DFT results

Compound; Symmetry; Theory; Result
SnBi2As3; I4/mmm; r2SCAN+rVV10; product of resistivity and electron mean free path along the least favourable axis 15.6 ×10⁻¹⁶ Ω m²
HgPdIr2O6; Cmmm; DFT (r2SCAN); product of resistivity and electron mean free path along the least favourable axis 33.1 ×10⁻¹⁶ Ω m²
Sc2AsTe; R-3m; DFT (r2SCAN); product of resistivity and electron mean free path along the least favourable axis 36.9 ×10⁻¹⁶ Ω m²
Ni2Cu2Zn7; Imm2; DFT (r2SCAN); product of resistivity and electron mean free path along the least favourable axis 14.1 ×10⁻¹⁶ Ω m²
Zr5Ru4Al; P4/mmm; DFT (r2SCAN); product of resistivity and electron mean free path along the least favourable axis 38.9 ×10⁻¹⁶ Ω m²
Ag4ZnGa; Pnma; DFT (r2SCAN); product of resistivity and electron mean free path along the least favourable axis 15.2 ×10⁻¹⁶ Ω m²
ScPd2Au; P4/mmm; DFT (r2SCAN); product of resistivity and electron mean free path along the least favourable axis 40.9 ×10⁻¹⁶ Ω m²
Zr5Si3; I4/mcm; DFT (r2SCAN); product of resistivity and electron mean free path along the least favourable axis 24.9 ×10⁻¹⁶ Ω m²
HfZr4Zn3; P4/mmm; DFT (r2SCAN); product of resistivity and electron mean free path along the least favourable axis 69.1 ×10⁻¹⁶ Ω m²
KLiFe2P2; P4mm; DFT (r2SCAN); product of resistivity and electron mean free path along the least favourable axis 220 ×10⁻¹⁶ Ω m²
ScVCu4Zn2; P4/mmm; DFT (r2SCAN); product of resistivity and electron mean free path along the least favourable axis 30.2 ×10⁻¹⁶ Ω m²
La3CuN; P4/mbm; r2SCAN+rVV10; product of resistivity and electron mean free path along the least favourable axis 26.9 ×10⁻¹⁶ Ω m²
Ag3Zn4Al2; C2/m; DFT (r2SCAN); product of resistivity and electron mean free path along the least favourable axis 14.6 ×10⁻¹⁶ Ω m²
SrLaGa; Pnma; DFT (r2SCAN); product of resistivity and electron mean free path along the least favourable axis 883 ×10⁻¹⁶ Ω m²
Nb2Mn3Ga; C2; DFT (r2SCAN); product of resistivity and electron mean free path along the least favourable axis 29.9 ×10⁻¹⁶ Ω m²
Ti5Nb2Mo4; P-1; DFT (r2SCAN); product of resistivity and electron mean free path along the least favourable axis 12.4 ×10⁻¹⁶ Ω m²
CaYIn4; Pmmm; DFT (r2SCAN); product of resistivity and electron mean free path along the least favourable axis 21.1 ×10⁻¹⁶ Ω m²
Hf2ZrBi; P21/m; DFT (r2SCAN); product of resistivity and electron mean free path along the least favourable axis 33.5 ×10⁻¹⁶ Ω m²
Ti4Pt2In5; P2/m; DFT (r2SCAN); product of resistivity and electron mean free path along the least favourable axis 58.3 ×10⁻¹⁶ Ω m²
CaRhSn; Pnma; DFT (r2SCAN); product of resistivity and electron mean free path along the least favourable axis 25.7 ×10⁻¹⁶ Ω m²
WGe2; Pnma; DFT (r2SCAN); product of resistivity and electron mean free path along the least favourable axis 87.2 ×10⁻¹⁶ Ω m²
BaPdZn; P-6m2; DFT (r2SCAN); product of resistivity and electron mean free path along the least favourable axis 27.3 ×10⁻¹⁶ Ω m²
ZrPd2Cu; Pmmn; DFT (r2SCAN); product of resistivity and electron mean free path along the least favourable axis 22.4 ×10⁻¹⁶ Ω m²
TiTa3S6; P6322; DFT (r2SCAN); "product of resistivity and electron mean free path along the least favourable axis 349 ×10⁻¹⁶ Ω m²; transport spin polarization Pt 7 %"
ScZn11Ge; C2/m; DFT (r2SCAN); product of resistivity and electron mean free path along the least favourable axis 18.0 ×10⁻¹⁶ Ω m²
MgHf2; I4/mmm; DFT (r2SCAN); product of resistivity and electron mean free path along the least favourable axis 49.0 ×10⁻¹⁶ Ω m²
Hf2ZrCo; Pnma; DFT (r2SCAN); product of resistivity and electron mean free path along the least favourable axis 24.4 ×10⁻¹⁶ Ω m²
La5Au2In; I4/mcm; DFT (r2SCAN); "product of resistivity and electron mean free path along the least favourable axis 27.0 ×10⁻¹⁶ Ω m²; transport spin polarization Pt -11 %"
AuGe2SiP4; Fmm2; DFT (r2SCAN); product of resistivity and electron mean free path along the least favourable axis 124 ×10⁻¹⁶ Ω m²
Sr2Pt4In3Ga; P-4m2; DFT (r2SCAN); product of resistivity and electron mean free path along the least favourable axis 36.0 ×10⁻¹⁶ Ω m²
BaSrAg2In2; P-3m1; DFT (r2SCAN); product of resistivity and electron mean free path along the least favourable axis 103 ×10⁻¹⁶ Ω m²
Y2Pd4InAl; P-3m1; DFT (r2SCAN); product of resistivity and electron mean free path along the least favourable axis 18.4 ×10⁻¹⁶ Ω m²